1. CsKIn₂Pb₂ (No. 99), sheared by +2.25% between the [100] and [001] axes: MACE-MPA-0 (machine-learned potential) (remark: without LO-TO splitting) highest phonon wavenumber at q = 0 (without LO–TO splitting) 104 cm-1
2. NaFeO₆Cl (No. 149): DFT (PBEsol) (remark: without LO-TO splitting) highest phonon wavenumber at q = 0 (without LO–TO splitting) 784 cm-1